Calculated properties

According to LAK on r2SCAN geometries, a Ga atom (bonded to 4 O; 2.44 Å from the defect) at interstitial H (charge -1; as a hydroxyl; nearest metals Zn at 2.4 Å, Ga at 2.4 Å, Ga at 2.5 Å, Ga at 2.6 Å and In at 2.7 Å) in a-InGaZnO$_4$ (low density, 5.53 g/cc) (remark: such values missed their lab check; a learned potential made the glass; metals trap two of the electrons, and in HSE06 such forms are almost never as stable as charge +1; includes a lasting rearrangement of the glass) has a C_Q (e²qQ/h) of ⁷¹Ga of 13.9 MHz.